First-principles data

## aqueous [Cd(HPO4)(H2O)5], distorted octahedral, singlet, ligand bound by 1 phosphoryl O, protonated at phosphoryl O; ligand, in any protonation state: phosphate
ωB97M-V/SMD//B3LYP-D4 with no outer waters results
Wiberg bond order from Cd to the ligand's phosphoryl O: 0.14
minimum Cd–water Wiberg bond order: 0.09
largest Cd–O(water) Wiberg bond index: 0.12